Calculated properties

Q: What does r2SCAN, from the Fermi surface give for α-Ta5Si3?
A: The average plasma frequency is 3.95 eV.

Q: What does r2SCAN, from the Fermi surface give for Co2Al3 in No. 139?
A: The average plasma frequency is 3.71 eV.

Q: What does r2SCAN, from the Fermi surface give for trigonal Ti2C in No. 166?
A: The average plasma frequency is 3.75 eV.